AcAt3, (0001)-oriented film, about 12 Å thick, with Br for the outermost At; PBEsol; mean distance to the nearest neighbour: 3.278 Å; height between the outermost atoms: 9.805 Å; distance from a replaced site to the nearest atom of the rest of the film: 3.095 Å
(100)-oriented tetragonal ZnCoRhTa surface (space group I-4m2, #119), 6.0 Å film; r2SCAN; mean distance to the nearest neighbour: 2.540 Å; distance between the film's outermost nuclei: 4.375 Å; shortest distance between two atoms: 2.471 Å
orthorhombic plutonium (Pu) (space group Fddd, #70), (010) face, 9.7 Å film; r2SCAN; mean distance to the nearest neighbour: 2.328 Å; distance between the film's outermost nuclei: 8.123 Å; shortest distance between two atoms: 2.288 Å
(001)-oriented tetragonal SnIn4Mg4 surface (space group I4/mmm, #139), 6.6 Å film; r2SCAN; mean distance to the nearest neighbour: 3.111 Å; distance between the film's outermost nuclei: 4.805 Å; shortest distance between two atoms: 3.071 Å